Simulation summary

When SrAl₂Sb₂O₇ (space group R3̄) is calculated with r²SCAN, the theoretical density is 4.28 g/cm^3, the E_hull (compound itself excluded from the hull) is 19 meV/atom and the E_coh is 5.35 eV per atom.
We ran r2SCAN+D4 on Ta2Te (space group P4/nmm) and found that its G-modulus is 26 GPa and its Young's modulus (Y) is 69 GPa.
We ran r2SCAN+rVV10 on a neutral Cd vacancy in MgCdSi2As4 (space group I-4) (remark: unsure) and found that its vacancy-induced change in total magnetic moment is 0.00 μB.
When Ta₃SiC (space group Cmcm) is calculated with r²SCAN, the magnetic moment per atom is 0.00 μB per atom.